Compound; Symmetry; System; Functional; Remark; Result
tetragonal ZnAl₂SnBi₄; #121; -; HSE06 hybrid DFT; -; density of states N(E) averaged over approximately EF ± 0.2 eV 0.011 states/eV per atom
monoclinic Ba₆SeSTe₄; #12; -; DFT (PBEsol); -; "harmonic mean of the directional hole effective masses 0.421 m_0; modulus of rigidity (Hill average) 19.54 GPa; polycrystalline Young's modulus (Hill) 49.47 GPa; Voigt-Reuss-Hill Poisson ratio ν_VRH 0.265; polycrystalline longitudinal elastic wave velocity vl 3.446 km s⁻¹"
cubic K₂HfRuO₆; #225; with the lattice vectors of K₂NbRuO₆; HSE06 hybrid DFT; doubtful: a missing or small moment may come from starting with too little spin, or none; theoretical Eg 0.00 eV
Mg3Zr2TiPd6; Immm; -; r2SCAN meta-GGA; -; "density of states N(E) averaged over approximately EF ± 0.4 eV 0.667 states/eV per atom; maximum phonon frequency at Γ (simulation cell) 285.4 cm-1; enthalpy of mixing ΔH_mix from the Fm3̄m end members MgZrPd₂ and MgTiPd₂ 2.280 meV atom⁻¹"